Simulation summary

HgMgSi2As4(1 0 0) surface [I-4] / r²SCAN / surface formation energy 0.82 J m-2
BaPbO3 [Imma] / r2SCAN0, of the electrons alone, at long wavelengths / birefringence magnitude 0.019 / refractive index n 2.249
Nb2Ca3O8 [R-3m] / r²SCAN / volumetric mass density 3.85 g/cc / signed distance to the hull of all other phases (positive above) 119 meV/atom / cohesive energy 6.32 eV per atom [lab value: Nb2Ca3O8 (phase not stated): density 4.23 g/cm³]
wurtzite-derived Zn2PN3 / HSE / atomic volume 10.5 Å³ per atom
BaBi2O6 [P-31m] / perturbation theory (r2SCAN) / ion-clamped dielectric constant passed to AMSET 4.0
HfGeVO6 [P2/c] / r2SCAN+U / atomic volume 10.0 Å³ per atom
SnY5Te4 [I4/m] / r²SCAN / r2SCAN plasma frequency 4.30 eV / r2SCAN resistivity of a square wire of width 8 nm at 300 K 43.1 uOhm cm / phonon contribution to the resistivity at 77 K (Ziman formula, r2SCAN meta-GGA) 6.34 uOhm cm / r2SCAN Drude scattering time τ at 300 K 8.2 fs / temperature coefficient of the phonon-limited resistivity at 300 K in r2SCAN 0.347 % per K / resistivity ratio of the least conductive to the most conductive direction at the r2SCAN level 1.13
GaSr2GeN [P2_1/m] / r²SCAN / volumetric mass density 4.71 g/cc / signed distance to the hull of all other phases (positive above) -57 meV/atom / cohesive energy 3.83 eV per atom
Mn2Sb2O7 [Fd-3m] / r²SCAN / net magnetic moment μ 0.00 μB per atom
YLi4P2 [R-3m] / linear response in r2SCAN / λ_ep (r2SCAN, with any SOC correction) 0.28
LiLaF4 [I41/a] / r²SCAN / mean sound velocity (Debye average) 2.67 km s⁻¹ / highest acoustic velocity v_max over all propagation directions 5.59 km s⁻¹ / min. single-crystal sound speed (all directions) 1.62 km s⁻¹ / polycrystalline specific acoustic impedance ρv_L 22.0 MRayl / Cahill's glass limit of the phonon thermal conductivity at 300 K 0.85 W m-1 K-1
stannite CdCu2SiTe4 [I-42m] / r²SCAN / electronic dielectric permittivity ε_el (r2SCAN meta-GGA) 10.76